Calculated properties

Hg6SSe5 (P3m1) by mBEEF (remark: doubtful: it includes the strain energy of another functional's geometry) → formation energy -0.19 eV/atom
InGaPBi (P3m1) by HSE → formation energy -0.16 eV/atom
ZnMgO2 (I4_1/amd) by r²SCAN → formation energy -2.26 eV/atom
Tl2NbIO6 (R3m) by DFT-LDA (remark: doubtful: it includes the strain energy of another functional's geometry) → formation energy -1.47 eV/atom
AgLaCuGa2 (I-4m2) by GGA-PBEsol → formation energy -0.42 eV/atom
InMgLi2 (Fm-3m) by GGA-PBEsol → formation energy -0.25 eV/atom
PtAgMo (I4mm) by HSE (remark: doubtful: it includes the strain energy of another functional's geometry) → formation energy 0.09 eV/atom
Au2RbCsCl2F4 (Cm) by PET-MAD-S 1.6 (machine-learned potential) → formation energy -1.71 eV/atom